According to r2SCAN, with a whole hole, Pd2OCl2 (I41/amd) (element: O, hole: whole) has a position of the first maximum in the first derivative of the full-core-hole O K-edge XAS spectrum of 530.8 eV, a position of the lowest-energy peak in the oxygen K-edge X-ray absorption spectrum calculated with a full 1s core hole of 531.2 eV, an O K-edge XANES first-peak cross section (full core hole) of 2.037 Mb and an energy of the strongest O K-edge peak (full core hole) of 531.2 eV. At the r2SCAN, with a whole hole level, Cl2ORu (Immm, No. 71) (element: O, hole: whole) shows a position of the first maximum in the first derivative of the full-core-hole O K-edge XAS spectrum of 529.3 eV, a position of the lowest-energy peak in the oxygen K-edge X-ray absorption spectrum calculated with a full 1s core hole of 529.7 eV, an O K-edge XANES first-peak cross section (full core hole) of 1.511 Mb and an energy of the strongest O K-edge peak (full core hole) of 529.7 eV.